DFT results

Formula & Symmetry & Functional & Remark & E_f [eV atom⁻¹] \\
\hline
HfZr4N5 & I4/m, tetragonal & vdW-DF-C09 & doubtful: it includes the strain energy of another functional's geometry & -2.26 \\
WMoTe4 & Pmn21, orthorhombic & PBE+D3(BJ) & - & -0.16 \\